| Compound | Space group | System | Theory | Remark | Result |
|---|---|---|---|---|---|
| Ba4SnGe3O12 | P1 | - | r²SCAN | - | heat of formation -2.4 eV/atom |
| TaW2Mo | Immm, #71 | at 16 GPa | EAM (force field) | - | softest optical mode frequency at q = 0 (negative if unstable) 119.5 cm^-1 |
| Ti3Mo | Imma, #74 | - | HSE06 | - | density of electronic states g(E) within roughly 0.4 eV on either side of the Fermi level 0.739 states/eV per atom |
| Nb2Mo | I4/mmm | - | PBEsol | - | V/N 17 Å^3/atom |
| Pb3CdSe3Te | R3m | - | GFN1-xTB (tight binding) | without LO-TO splitting | highest-frequency Γ mode without LO–TO splitting 183 cm^-1 |
| Sn2MgO2Cl2 | C2/m | - | HSE06 | - | calculated minimum vertical band gap 3.393 eV |
| W2AuPd3 | Pmm2, #25 | - | PBEsol | - | softest optical mode frequency at q = 0 (negative if unstable) 71.80 cm^-1 |
| Lu3Zr | Pm-3m | - | r²SCAN | without LO-TO splitting | highest-frequency Γ mode without LO–TO splitting 132 cm^-1 |